Calculated properties

- MgZnO2 (Pmc21), Ta on Mg's site, an ordered alloy: r²SCAN (remark: this charge state isn't settled) shortest Ta–O bond length, q = +2 1.93 angstrom, off-center displacement of Ta (charge state +2) 0.12 angstrom
- tetragonal HfSiO4 (I4_1/amd), Ta_Si: HSE shortest Ta–O bond length, q = +1 1.81 angstrom, off-center displacement of Ta (charge state +1) 0.00 angstrom, shortest Ta–O bond length, q = 0 1.86 angstrom, off-center displacement of Ta (charge state 0) 0.00 angstrom, shortest Ta–O bond length, q = -3 1.86 angstrom, off-center displacement of Ta (charge state -3) 0.31 angstrom
- wurtzite BeO (P6_3mc), Ta_i: DD-RSH-CAM shortest Ta–O bond length, q = +5 1.86 angstrom, shortest Ta–O bond length, q = 0 2.00 angstrom, shortest Ta–O bond length, q = -1 1.83 angstrom, shortest Ta–O bond length, q = -2 1.97 angstrom, shortest Ta–O bond length, q = -3 2.06 angstrom, shortest Ta–Be bond length, q = -5 1.94 angstrom